Calculated properties

an N dangling bond (backed by three Ga) near the interface of SiO2 on the polar faces of Al0.25Ga0.75N (0.9 Å into the Al0.25Ga0.75N from interface 2, the N face, (000-1), of Al0.25Ga0.75N against SiO2, total charge 0, reaction: N-H → bare N + H on a nearby anion) was studied in HSE06 (remark: one path at one site in one model; not checked against measurements), where its forward activation energy equals 1.19 eV, its barrier height for the reverse reaction equals 0.41 eV and its energy of reaction (final minus initial state) equals 0.78 eV.

Within RPBE, a Si dangling bond (backed by three C) near the interface of nitrided SiO2 on the polar faces of 4H-SiC (0.7 Å into the 4H-SiC from interface 1, the Si face, (0001), of 4H-SiC against nitrided SiO2, total charge 0, reaction: Si-H → H in one of that atom's back bonds) (remark: one path at one site in one model; the same calculation in HSE06 missed its lab check) is found to have a forward activation energy of 3.21 eV, a barrier height for the reverse reaction of 0.10 eV and an energy of reaction (final minus initial state) of 3.10 eV.

A Si dangling bond (backed by three Si, a model of the Pb1 centre) near the interface of SiO2/Si(001) (model 3) (1.0 Å into the Si from interface 1, total charge 0, reaction: Si-H → H in one of that atom's back bonds) was studied in RPBE (remark: one path at one site in one model; the same calculation in HSE06 missed its lab check), where its forward activation energy equals 1.80 eV, its barrier height for the reverse reaction equals 0.03 eV and its energy of reaction (final minus initial state) equals 1.78 eV.

Within HISS, a Si dangling bond with back-bonds to two Si and one Ge near the interface between SiO2 and Si0.5Ge0.5(001) pseudomorphic to Si (0.8 Å into the Si0.5Ge0.5 from interface 2, total charge +1, reaction: Si-H + H on an anion → bare Si + H2) (remark: one path at one site in one model; the H2 is bound to the site; the reactants have a lower arrangement; the same calculation in HSE06 missed its lab check) is found to have a forward activation energy of 0.34 eV and an energy of reaction (final minus initial state) of 0.01 eV.